Computed values

r²SCAN+SOC predicts that holes in orthorhombic CuCoZrS4 (copper cobalt zirconium sulfide) (space group Imma) (remark: The undoped crystal's own electrons and holes change the coefficient by 10 μV/K or more up to 10¹⁸ per cm³ at 300 K, up to 10²⁰ at 600 K and up to 10²⁰ at 900 K, and the second set's often at heavier doping and lower temperature too. Those values, of which some even have their sign reversed, hang on the gap, and on giving electrons and holes the same relaxation time. r2SCAN usually makes a gap too narrow) has a thermoelectric power at 600 K and a carrier density of 1e+18 cm⁻³ of -22 μV/K, a thermoelectric power at 600 K and a carrier density of 1e+19 cm⁻³ of 116 μV/K, a thermoelectric power at 600 K and a carrier density of 1e+20 cm⁻³ of 280 μV/K and a thermoelectric power at 600 K and a carrier density of 1e+21 cm⁻³ of 120 μV/K.

r²SCAN+SOC predicts that holes in GeAs4Se8 (space group F-43m) (remark: The undoped crystal's own electrons and holes change the coefficient by 10 μV/K or more up to 10¹⁸ per cm³ at 600 K and up to 10¹⁹ at 900 K, and the second set's often at heavier doping and lower temperature too. Those values, of which some even have their sign reversed, hang on the gap, and on giving electrons and holes the same relaxation time. r2SCAN usually makes a gap too narrow. HSE06 gives these bands a gap of 0.85 eV) has a thermoelectric power at 600 K and a carrier density of 1e+18 cm⁻³ of 275 μV/K, a thermoelectric power at 600 K and a carrier density of 1e+19 cm⁻³ of 473 μV/K, a thermoelectric power at 600 K and a carrier density of 1e+20 cm⁻³ of 286 μV/K and a thermoelectric power at 600 K and a carrier density of 1e+21 cm⁻³ of 108 μV/K.

HSE06+SOC gives holes in tetragonal BeCN2 (space group I-42d) a thermoelectric power at 600 K and a carrier density of 1e+18 cm⁻³ of 771 μV/K, a thermoelectric power at 600 K and a carrier density of 1e+19 cm⁻³ of 572 μV/K, a thermoelectric power at 600 K and a carrier density of 1e+20 cm⁻³ of 375 μV/K and a thermoelectric power at 600 K and a carrier density of 1e+21 cm⁻³ of 184 μV/K.

r²SCAN+SOC predicts that holes in tetragonal TaGa3 intermetallic (space group I4/mmm) (remark: The undoped crystal's own electrons and holes change the coefficient by 10 μV/K or more up to 10²¹ per cm³ at 300 K, up to 10²¹ at 600 K and up to 10²¹ at 900 K, and the second set's often at heavier doping and lower temperature too. Those values, of which some even have their sign reversed, hang on the overlap, and on giving electrons and holes the same relaxation time. HSE06 gives these bands no gap) has a thermoelectric power at 600 K and a carrier density of 1e+18 cm⁻³ of -24 μV/K, a thermoelectric power at 600 K and a carrier density of 1e+19 cm⁻³ of -24 μV/K, a thermoelectric power at 600 K and a carrier density of 1e+20 cm⁻³ of -20 μV/K and a thermoelectric power at 600 K and a carrier density of 1e+21 cm⁻³ of 20 μV/K.

r²SCAN+SOC gives holes in orthorhombic strontium dialuminate (space group Pmn21) (remark: The holes are so heavy that they may hop rather than move in bands, which the calculation assumes) a thermoelectric power at 600 K and a carrier density of 1e+18 cm⁻³ of 810 μV/K, a thermoelectric power at 600 K and a carrier density of 1e+19 cm⁻³ of 612 μV/K, a thermoelectric power at 600 K and a carrier density of 1e+20 cm⁻³ of 414 μV/K and a thermoelectric power at 600 K and a carrier density of 1e+21 cm⁻³ of 218 μV/K.

r²SCAN+SOC gives conduction-band electrons in cubic cadmium oxide (space group F-43m) (remark: The undoped crystal's own electrons and holes change the coefficient by 10 μV/K or more up to 10¹⁸ per cm³ at 300 K, up to 10¹⁹ at 600 K and up to 10¹⁹ at 900 K, and the second set's often at heavier doping and lower temperature too. Those values hang on the gap, and on giving electrons and holes the same relaxation time. r2SCAN usually makes a gap too narrow. HSE06 gives these bands a gap of 0.97 eV) a thermoelectric power at 600 K and a carrier density of 1e+18 cm⁻³ of -81 μV/K and a thermoelectric power at 600 K and a carrier density of 1e+19 cm⁻³ of -92 μV/K.

r²SCAN+SOC gives electrons in Ge4Se3S (space group P-1) (remark: The undoped crystal's own electrons and holes change the coefficient by 10 μV/K or more up to 10¹⁸ per cm³ at 900 K, and the second set's often at heavier doping and lower temperature too. Those values hang on the gap, and on giving electrons and holes the same relaxation time. r2SCAN usually makes a gap too narrow. HSE06 gives these bands a gap of 1.43 eV) a thermoelectric power at 600 K and a carrier density of 1e+18 cm⁻³ of -616 μV/K, a thermoelectric power at 600 K and a carrier density of 1e+19 cm⁻³ of -420 μV/K, a thermoelectric power at 600 K and a carrier density of 1e+20 cm⁻³ of -239 μV/K and a thermoelectric power at 600 K and a carrier density of 1e+21 cm⁻³ of -84 μV/K.

r²SCAN+SOC gives holes in AgAuS (space group P21/m) (remark: The undoped crystal's own electrons and holes change the coefficient by 10 μV/K or more up to 10¹⁸ per cm³ at 600 K and up to 10¹⁹ at 900 K, and the second set's often at heavier doping and lower temperature too. Those values, of which some even have their sign reversed, hang on the gap, and on giving electrons and holes the same relaxation time. r2SCAN usually makes a gap too narrow. HSE06 gives these bands a gap of 0.75 eV) a thermoelectric power at 600 K and a carrier density of 1e+18 cm⁻³ of 236 μV/K, a thermoelectric power at 600 K and a carrier density of 1e+19 cm⁻³ of 336 μV/K, a thermoelectric power at 600 K and a carrier density of 1e+20 cm⁻³ of 170 μV/K and a thermoelectric power at 600 K and a carrier density of 1e+21 cm⁻³ of 64 μV/K.

HSE06+SOC predicts that holes in rhombohedral BiInTe2 (bismuth indium telluride) (space group R3m) has a thermoelectric power at 600 K and a carrier density of 1e+18 cm⁻³ of 18 μV/K, a thermoelectric power at 600 K and a carrier density of 1e+19 cm⁻³ of 34 μV/K, a thermoelectric power at 600 K and a carrier density of 1e+20 cm⁻³ of 110 μV/K and a thermoelectric power at 600 K and a carrier density of 1e+21 cm⁻³ of 61 μV/K.

r²SCAN+SOC gives electrons in Zn3TeSe2 (space group Cc) a thermoelectric power at 600 K and a carrier density of 1e+18 cm⁻³ of -318 μV/K, a thermoelectric power at 600 K and a carrier density of 1e+19 cm⁻³ of -142 μV/K and a thermoelectric power at 600 K and a carrier density of 1e+20 cm⁻³ of -44 μV/K.

HSE06+SOC gives conduction-band electrons in monoclinic Sr2Bi2O5 (strontium bismuth oxide) (space group P21/m) a thermoelectric power at 600 K and a carrier density of 1e+18 cm⁻³ of -675 μV/K, a thermoelectric power at 600 K and a carrier density of 1e+19 cm⁻³ of -477 μV/K, a thermoelectric power at 600 K and a carrier density of 1e+20 cm⁻³ of -281 μV/K and a thermoelectric power at 600 K and a carrier density of 1e+21 cm⁻³ of -101 μV/K.

r²SCAN+SOC gives holes in orthorhombic Sr2GeSe4 (space group Ama2) a thermoelectric power at 600 K and a carrier density of 1e+18 cm⁻³ of 701 μV/K, a thermoelectric power at 600 K and a carrier density of 1e+19 cm⁻³ of 503 μV/K, a thermoelectric power at 600 K and a carrier density of 1e+20 cm⁻³ of 308 μV/K and a thermoelectric power at 600 K and a carrier density of 1e+21 cm⁻³ of 125 μV/K.